DFT results

- LiMnNb2O6 [R3]: r²SCAN calculated band gap 0.00 eV
- SrCu2O2 [I41/amd], gap: HSE06, wavelength: 589, thickness: 500: r2SCAN with independent particles and HSE06's gap, at long wavelengths long-wave refractive index by independent particles 2.23, long-wave birefringence by independent particles 0.051
- InGa2Al2Sb5 [C2]: r²SCAN formation energy -0.25 eV per atom
- BaLaScHfO6 [R3]: r²SCAN calculated least direct gap 4.61 eV